{"compound": "O7Sr3TcTi", "space_group": "I4mm", "method": "r2SCAN+U", "E_form [eV atom⁻¹]": -3.02}
{"compound": "CaH6O8Si2", "space_group": "P1", "method": "r2SCAN+rVV10", "ρ [g/cc]": 2.45, "decomposition energy (negative if stable) [meV per atom]": 61, "cohesion energy [eV atom⁻¹]": 4.89}